DFT results

formula; symmetry; system; functional; result
HfSnS2Se2; -; two-dimensional (2D) nanosheet; r²SCAN; IP 6.48 eV
HfTi2SiO8; C2/m; -2% biaxial strain in the (001) plane; MACE-MPA-0 (machine-learned potential); "energy relative to the unstrained structure 8.972 meV/atom; average in-plane stress (σ_xx + σ_yy)/2 (tensile > 0) -6.899 GPa"
Sr2FeVO6; P4/mmm; at 8 GPa; PBEsol; "cell length a 3.765 Å; c-axis length 7.473 Å; density ρ 5.925 g cm⁻³; average nearest-neighbor distance 2.012 Å; minimum first-shell coordination distance d_min of O 1.833 Å; longest O bond length in the first coordination shell 1.904 Å"
YScSi2O7; C2; +1.6% biaxial strain in the (100) plane, other dimensions held; PBEsol; CBM effective mass 1.98 m0